r2SCAN with semicore states predicts that an O atom (bonded to 1 In, 1 Ga and 1 Zn at 1.81 to 2.10 Å) in amorphous InGaZnO4 (defect-free, quenched sample 5) (remark: such values missed their lab check; a learned potential made the glass) has a C_Q (e²qQ/h) of ¹⁷O of 5.81 MHz.